Simulation summary

When Li2TlAsBr6 (space group R-3) (on the lattice of Li2TlSbBr6) is calculated with DD-r²SCANH, the computed bandgap is 4.2 eV. We ran GGA-PBEsol on SrCd2O3 (space group Immm) and found that its lowest zone-center optical phonon frequency (negative if imaginary) is -134.0 cm-1.